Calculations on GeSiC2 [P-4m2] (ε_biax = -1.2% in the (001) plane) with r2SCAN yield a min. optical phonon freq. at Γ (imag. as negative) of 290.1 cm⁻¹, an average κL at 300 K of 247.2 W m⁻¹ K⁻¹, a lattice contribution to the thermal conductivity normal to the c axis at 300 K of 266.2 W m⁻¹ K⁻¹, a c-axis κ_lat at 300 K of 208.9 W m⁻¹ K⁻¹ and an isotopically pure lattice thermal conductivity κ_pure at 300 K, averaged over x, y and z of 386.4 W m⁻¹ K⁻¹. Calculations on Hf2ZrRh [P4/mmm] ([110] axis strained uniaxially by +1.6%) with r2SCAN yield a volume of 19.8 Å³/atom. Calculations on paraguanajuatite (Bi2Se3) ([11-20] axis strained uniaxially by +2.4%) with rVV10 yield a min. optical phonon freq. at Γ (imag. as negative) of 38.59 cm⁻¹. With PET-MAD-S 1.6 (machine-learned potential), we obtain for MgCdZn2 [I4/mmm] a G_VRH of 13.71 GPa, a Hill-averaged Young's modulus of 38.27 GPa, a C11 of 95.91 GPa, a C12 of 43.24 GPa, a C13 of 52.87 GPa and a C33 of 67.15 GPa. Calculations on MgTi2C [R3m] with HSE06 yield a mean density of states in a window of roughly ±0.2 eV centred on EF of 0.453 states/eV per atom and a Fermi-surface average of vF of 4.123 10⁵ m/s. With HSE06, we obtain for Cs2Na2OAt2 [I4/mmm] (remark: doubtful) a directionally averaged hole effective mass (harmonic mean) of 2.380 mₑ. With MACE-MPA-0 (machine-learned potential), we obtain for CaSnN2O8 [C2/m] a ΔHf of -0.97 eV per atom. Calculations on Ga2AlAsSb2 [P3m1] with PBEsol yield a min. optical phonon freq. at Γ (imag. as negative) of 42.54 cm⁻¹. With HSE03, we obtain for omega-phase Nb (remark: without LO-TO splitting) a highest-frequency Γ mode without LO–TO splitting of 202 cm⁻¹. Calculations on RbKAu2SeS [Amm2] (under biaxial strain of +1% in the (001) plane, other dimensions fixed) with SCAN+rVV10 yield a total energy per atom referenced to zero strain of 0.671 meV/atom and an average in-plane stress (σxx + σyy)/2 (tensile > 0) of 0.428 GPa. Calculations on IrCd2 [Fm-3m] with HISS+SOC yield a calculated band gap Eg of 0.00 eV. With r2SCAN, we obtain for Y2CrN [R-3m] (under biaxial strain of +3% in the (0001) plane, other dimensions fixed) an average nearest-neighbour interatomic distance of 2.672 Å, a smallest first-neighbour distance of chromium of 3.330 Å and a d_max from Cr to its first coordination shell of 3.553 Å.